ordered Hf0.5Zr0.5N (P-6m2, hexagonal) by GGA-PBEsol (remark: doubtful) → resistivity from phonons at 300 K (along c) 7.737 μΩ cm, electron-phonon coupling constant λ 0.345
IrPt (P-6m2) by r²SCAN → resistivity from phonons at 300 K (along c) 21.77 μΩ cm, electron-phonon coupling constant λ 0.851, electrons' mean free path at 300 K 2.411 nm
HfMoC (P3m1, trigonal) by GGA-PBEsol (remark: doubtful) → resistivity from phonons at 300 K (along c) 139.6 μΩ cm, electron-phonon coupling constant λ 0.637